Calculations on a 2D sheet of tungsten molybdenum telluride WMoTe4 (+1.6% biaxial strain in its plane) with DFT-r2SCAN yield an electron effective mass m* of 0.36 m_e.
Calculations on Cd4Mg2Se3Te3 [P3m1] with DFT-PBEsol yield an electron effective mass m* of 0.09 m_e.
Calculations on GeSiN2O [Cc] (-3% biaxial strain in the (001) plane) with DFT (LDA) yield an electron effective mass m* of 0.47 m_e.
Calculations on ScSb3Se2Te4 [Pm] with PBE+D3(BJ) yield an electron effective mass m* of 0.27 m_e.
With DFT-PBE, we obtain for cubic ZrSrO3 [Pm-3m] (+1% biaxial strain in the (111) plane) an electron effective mass m* of 0.51 m_e.
Calculations on the barium tin hafnium oxide BaSnHf2O6 [Pmm2] (+0.8% biaxial strain in the (001) plane) with GLLB-SC yield an electron effective mass m* of 0.85 m_e.
With GLLB-SC, we obtain for SrGeO3 [R32] an electron effective mass m* of 0.42 m_e.
Calculations on the sodium lithium barium arsenide NaLiBa2As2 [P-62m] with PBE+D3(BJ) yield an electron effective mass m* of 0.23 m_e.
Calculations on the indium gallium aluminum phosphide In2GaAlP4 [Cm] (on the lattice of In2GaAlAs4) with DFT-PBE yield an electron effective mass m* of 0.04 m_e.
With DFT-PBEsol, we obtain for HgPbSSe [P3m1] (remark: doubtful) an electron effective mass m* of 0.11 m_e.
Calculations on SbScSe2Te [R3m] with optB88-vdW yield an electron effective mass m* of 0.56 m_e.
Calculations on HfSn3O8 [Pmmm] (at 4.5 GPa) with DFT-PBE yield an electron effective mass m* of 0.20 m_e.